[one-shot HSE06 on r²SCAN+rVV10 orbitals and geometries] unsupported (101) nanosheet comprising 6 cationic layers of t-HfO2 (P42/nmc), indexed on a 3.6 × 3.6 × 5.2 Å cell, with 2 H2O taken up on each face, doped with 2 Gd for Hf and 1 O vacancy per 45 Å² cell, dopants in the outermost cation layer at the face with the lower vacuum level before doping (remark: the same calculation in r2SCAN+rVV10 missed its lab check; includes the doped film's leaving its phase; the doped film is only metastable with the dopants in the middle): segregation energy relative to the film center (negative if favorable) = -0.395 eV per Gd